DFT results

[DFT-r2SCAN] NbPd2Pt9 in P4/mmm: DOS at EF with SOC = 1.05 per eV per atom